Crystal & Case & Method & Remark & Result \\
\hline
amorphous MgSiO3 & one H2O molecule, at one cell's bottleneck, in a ring of 1 Mg, 5 Si and 6 O atoms, centred 1.23 Å from the nearest atom of the undisturbed glass, closest contact H to O 1.51 Å & PBE0-D3(BJ) on r2SCAN+rVV10 geometries & not checked against measurements; a learned potential made the glass; bonds of the glass change; for the intact gas, which may also react with the glass; one of the path's saddles is unconfirmed, so the barrier may be too low; a lower path may be missing & barrier to permeation (highest point of the easiest path through the glass, relative to the free gas) 1.03 eV; barrier to diffusion (highest point of the easiest path through the glass, relative to the lowest site) 2.60 eV \\
ZrO₂ in the tetragonal P42/nmc structure with Nd replacing 6.25% of the cations, charge-balanced by vacancies on 1.56% of the O sites & polar-phase (111) in-plane lattice, ε∥ = -2%, this phase in its lowest-energy epitaxial orientation, single quasirandom Zr₃₀Nd₂O₆₃ supercell & r2SCAN+rVV10 & not checked against measurements; the tetragonal cell is distorted, and is tetragonal only on average & mean optical permittivity 5.04 \\